DFT results

[ωB97X-D3(BJ)] gaseous ZnMeBr, name: bromo(methyl)zinc: distance between Zn and C = 1.929 Å, distance between Zn and Br = 2.242 Å, θ(Br–Zn–C) = 180 °
[PBEsol + Kubo-Greenwood] non-crystalline HfN, quenched from the melt, no thermal motion (remark: the same calculation in r2SCAN missed its lab check on glasses; the true value may be far higher, owing to localization; a learned potential made the glass): residual resistivity ρ_0 = 390 μΩ·cm